DFT results

According to PBEsol+DMFT, Co3BSn (Pm-3m) has a maximum long-time d-shell magnetic moment in the paramagnetic phase of 0.222 μB and a max. instantaneous d moment of 1.399 μB. At the PBEsol+DMFT level, SrNiGe3 (I4mm) shows a maximum long-time d-shell magnetic moment in the paramagnetic phase of 0.021 μB, a max. instantaneous d moment of 0.968 μB and an effective mass enhancement of 1.073. At the PBEsol+DMFT level, FeCo2 (P2_1/m) shows a maximum long-time d-shell magnetic moment in the paramagnetic phase of 0.982 μB, a max. instantaneous d moment of 2.056 μB and an effective mass enhancement of 1.930. According to PBEsol+DMFT, FeCo3Ni2(1 0 0) surface (C2/m) (10.4 Å film) has a maximum long-time d-shell magnetic moment in the paramagnetic phase of 2.059 μB and a max. instantaneous d moment of 2.488 μB.